DFT results

α-cristobalite SiO$_2$(101) with a single-silanol density of 4.9 nm⁻², band of the O-H stretch of weakly hydrogen-bonded OH bonded to Si (the higher in wavenumber of 2 such; 2 modes per cell) at the reacting site before the step Sn-O-H* + HfCl4 → Sn-O-HfCl3* + HCl (earlier: SnCl4 binds at O-H and loses Cl as HCl, then H2O replaces the grafted group's Cl with OH, releasing HCl (three times)), simulation cell of 1.6 nm² by r2SCAN+rVV10 → mean length of the stretching bonds 0.965 Å, Cartesian force constant between the bond's two atoms (along the bond) 48.7 eV/Å², hydrogen-bond length from H to O 2.52 Å
pristine Mo(110), band of the antisymmetric C-H stretch of CH3 bonded to three Mo (the lower in wavenumber of 2 such; one mode per cell) at the reacting site after the step AlMe3 → AlMe2* + Me*, simulation cell of 1.1 nm² by rev-vdW-DF2 (remark: the product may have lower forms) → mean length of the stretching bonds 1.129 Å
amorphous InGaZnO4 with 6.9 OH per nm², band of the Si-Cl stretch of Cl bonded to Si (mixed with the skeletal bend at Si bonded to Cl, two O and Si; the lower in wavenumber of 2 such; one mode per cell) at the reacting site after the step O-H* + O-Si(SiCl3)Cl2* → (O)2Si(SiCl3)Cl* + HCl (earlier: Si2Cl6 binds at O-H and loses Cl as HCl; SiCl3 = trichlorosilyl), 1.2 nm² cell by PBEsol (remark: one small patch, and a learned potential made the glass; another conformer than in r2SCAN+rVV10; the product may have lower forms) → mean length of the stretching bonds 2.092 Å
clean ($\bar{1}$11) surface of HfO$_2$ in the monoclinic phase, band of the antisymmetric Hf-O stretch of O bonded to three Hf (mixed with the antisymmetric Hf-O stretch of O bonded to two Hf; skeletal bend at Hf bonded to seven O; one mode per cell) at the reacting site after the step HfCl3* → HfCl2* + Cl* (earlier: HfCl4 dissociates at its bond to Cl), simulation cell of 1.3 nm² by PBEsol (remark: the product may have lower forms) → mean length of the stretching bonds 2.048 Å
(0001)-oriented β-Si$_3$N$_4$ with 6.0 NH$_2$ and 6.0 NH surface species per nm², band of the Si-N stretch of NH2 bonded to Hf and Si (mixed with the motion of the slab's own bonds; 5 modes per cell) at the reacting site before the step N-HfCl3* + NH3 → N-HfCl2(NH2)* + HCl (earlier: HfCl4 binds at N-H and loses Cl as HCl), simulation cell of 1.5 nm² by rev-vdW-DF2 → mean length of the stretching bonds 1.770 Å
pristine Ru(0001), band of the symmetric Ru-N stretch of N bonded to C and three Ru (mixed with the motion of the slab's own bonds; one mode per cell) at the reacting site after the step NMe2* → NMe* + CH3* (earlier: NMe2 is adsorbed alone), simulation cell of 1.0 nm² by PBEsol (remark: the product may have lower forms) → mean length of the stretching bonds 2.005 Å
otherwise H-covered Si(111), band of the Si-Si stretch of SiH2 bonded to two Si (mixed with the Si-Si stretch of SiH3 bonded to Si; one mode per cell) at the reacting site after the step Si2H6(g) → Si2H5* + H* (at two neighbouring top atoms (bare Si and bare Si)), 1.2 nm² cell by r2SCAN+rVV10 (remark: the product may have lower forms) → mean length of the stretching bonds 2.351 Å, Cartesian force constant between the bond's two atoms (along the bond) 8.3 eV/Å², share of the named motion in the band 49 %
bare GaN(10-10), band of the antisymmetric Ga-N stretch of N bonded to three Ga and Mo (mixed with the Ga-N stretch of N bonded to three Ga and Mo; the 2nd highest in wavenumber of 3 such; one mode per cell) at the reacting site after the step MoO2Cl2 → MoO2Cl* + Cl*, 1.0 nm² cell by r2SCAN+rVV10 (remark: the product may have lower forms) → mean length of the stretching bonds 2.023 Å, Cartesian force constant between the bond's two atoms (along the bond) 3.7 eV/Å², share of the named motion in the band 68 %
Si$_{0.5}$Ge$_{0.5}$(100) in which the dimer Si carries OH and the dimer Ge carries H, alternating sides along the row, band of the Ge-H stretch of GeH bonded to Ge and two Si (one mode per cell) at the reacting site after the step O-H* + MoO2Cl2 → O-MoO2Cl* + HCl, simulation cell of 1.2 nm² by PBEsol (remark: one random arrangement of the alloy; the product may have lower forms) → mean length of the stretching bonds 1.545 Å
hydroxylated α-Al$_2$O$_3$(0001) (15.3 bridging OH/nm²), band of the C-C stretch of CH bonded to two C and Hf (mixed with the bend of CH bonded to two C and Hf; C-C stretch of CH3 bonded to C; the highest in wavenumber of 4 such; one mode per cell) at the reacting site after the step O-H* + Hf(MeCp)2Me(OMe) → O-Hf(MeCp)2(OMe)* + CH4, simulation cell of 1.4 nm² by r2SCAN+rVV10 (remark: the product may have lower forms) → mean length of the stretching bonds 1.413 Å, Cartesian force constant between the bond's two atoms (along the bond) 29.2 eV/Å², share of the named motion in the band 46 %